At the r2SCAN+rVV10 level, BiS<sub>3</sub>Sb [Pnma] shows a Δa/a<sub>0</sub> in percent at a ΔV/V<sub>0</sub> of 1% of 0.16, an axial strain ε<sub>b</sub> (%) at a volume strain of 1% of 0.11 and a percent c-axis strain at 1% volumetric strain of 0.73. At the r2SCAN+U level, Mn<sub>3</sub>O<sub>6</sub>W [R-3] shows a Δa/a<sub>0</sub> in percent at a ΔV/V<sub>0</sub> of 1% of 0.26 and a percent c-axis strain at 1% volumetric strain of 0.47. According to DFT (r2SCAN), GaHfNi [P-62m] has a Δa/a<sub>0</sub> in percent at a ΔV/V<sub>0</sub> of 1% of 0.33 and a percent c-axis strain at 1% volumetric strain of 0.35. At the DFT (r2SCAN) level, Cu<sub>4</sub>La<sub>3</sub>O<sub>2</sub>P<sub>4</sub> [I4/mmm] shows a Δa/a<sub>0</sub> in percent at a ΔV/V<sub>0</sub> of 1% of 0.27 and a percent c-axis strain at 1% volumetric strain of 0.46. According to r2SCAN+rVV10, wurtzite AsIn [P6<sub>3</sub>mc] has a Δa/a<sub>0</sub> in percent at a ΔV/V<sub>0</sub> of 1% of 0.34 and a percent c-axis strain at 1% volumetric strain of 0.32. According to r2SCAN+rVV10, Ba<sub>2</sub>Bi<sub>2</sub>O<sub>2</sub>Te<sub>3</sub> [C2/m] has a Δa/a<sub>0</sub> in percent at a ΔV/V<sub>0</sub> of 1% of 0.45, an axial strain ε<sub>b</sub> (%) at a volume strain of 1% of 0.23 and a percent c-axis strain at 1% volumetric strain of 0.44. At the DFT (r2SCAN) level, BeCu<sub>2</sub>S<sub>4</sub>Sn [I-42m] shows a Δa/a<sub>0</sub> in percent at a ΔV/V<sub>0</sub> of 1% of 0.33 and a percent c-axis strain at 1% volumetric strain of 0.35. According to r2SCAN+rVV10, Sb<sub>2</sub>Te<sub>5</sub> [C2/m] has a Δa/a<sub>0</sub> in percent at a ΔV/V<sub>0</sub> of 1% of 0.43, an axial strain ε<sub>b</sub> (%) at a volume strain of 1% of -0.01 and a percent c-axis strain at 1% volumetric strain of 0.34.